low-density amorphous structure of InGaZnO₄ at 5.53 grams per cubic centimetre, O atom (bonded to 2 Ga and 1 Zn; to 1 In, 2 Ga and 1 Zn without the defect; 2.96 Å from the defect) at interstitial H (charge -1; as a hydroxyl; nearest metals Zn at 2.4 Å, Zn at 2.5 Å, Zn at 2.6 Å, In at 3.3 Å and Ga at 3.4 Å) by r²SCAN (remark: such values missed their lab check; a learned potential made the glass; it may ionize in a larger cell; metals trap two of the electrons, and in HSE06 such forms are almost never as stable as charge +1; includes a lasting rearrangement of the glass) -> ¹⁷O QCC (C_Q) 5.73 MHz, EFG asymmetry parameter η 0.60